{"formula": "tetragonal GeIn4Te4", "sg": "I-4", "xc": "HSE", "calculated minimum direct band gap [eV]": 1.30}
{"formula": "tetragonal Cs2MgTe2", "sg": "P42/mcm", "xc": "r2SCAN+rVV10", "shear modulus μ [GPa]": 6, "Young modulus [GPa]": 16}
{"formula": "orthorhombic MnSiTh", "sg": "Pnma", "xc": "r²SCAN", "density [g/cm^3]": 8.48, "energy relative to competing phases [meV/atom]": -6, "cohesive energy Ec [eV atom⁻¹]": 5.17, "D(EF) [per eV per atom]": 0.46}
{"formula": "orthorhombic As3B5S3", "sg": "Pna21", "xc": "r2SCAN+rVV10", "density [g/cm^3]": 4.06, "energy relative to competing phases [meV/atom]": 62, "cohesive energy Ec [eV atom⁻¹]": 4.79}
{"formula": "trigonal C15LiNb10S6Ta6Ti2", "sg": "P-31m", "xc": "r²SCAN", "area-averaged γ of the equilibrium crystal shape (ECS) [J/m2]": 0.60, "Wulff area fraction of the main facet family [%]": 76, "Wulff shape flatness": 6.26, "elongation ratio of the Wulff shape": 1, "Wulff crystal sphericity": 0.54, "ΔEf (5 nm particle) [eV atom⁻¹]": -0.772}
{"formula": "Tl2Ca2O5", "sg": "Cmc21", "xc": "HSE", "calculated minimum direct band gap [eV]": 2.46, "calculated band gap in the presence of spin-orbit coupling [eV]": 2.17, "density [g/cm^3]": 7.45, "energy relative to competing phases [meV/atom]": -2}
{"formula": "NiHg3Pb", "sg": "R-3m", "xc": "r²SCAN", "formation energy [eV atom⁻¹]": 0.07}
{"formula": "rhombohedral N4NaScZr2", "sg": "R-3m", "xc": "GGA-PBEsol", "net magnetic moment μ [Bohr magnetons per atom]": 0.00}
{"formula": "orthorhombic AlInN2", "sg": "Pna21", "measured": "Al0.5In0.5N (alloy, wurtzite, P63mc): optical gap = 2.56 eV (film, sputtered on sapphire, degenerate n-type 10^20-10^21 cm-3, Burstein-Moss shifted)", "xc": "DD-RSH-CAM with spin-orbit coupling", "calculated energy band gap [eV]": 3.18}
{"formula": "orthorhombic Cu2HgSnTe4", "sg": "Pna21", "measured": "Cu2HgSnTe4 (tetragonal, I-42m): density = 6.7539 g/cm³ (calculated from lattice parameters, X-ray diffraction)", "xc": "r2SCAN+rVV10", "density [g/cm^3]": 6.65, "energy relative to competing phases [meV/atom]": 38, "cohesive energy Ec [eV atom⁻¹]": 2.94}
{"formula": "BiSc3(BO3)4", "sg": "C2/c", "xc": "r²SCAN", "average volume per atom [Å3/atom]": 11.0}
{"formula": "NaTcO3", "sg": "P21/m", "xc": "r²SCAN", "B0 [GPa]": 115}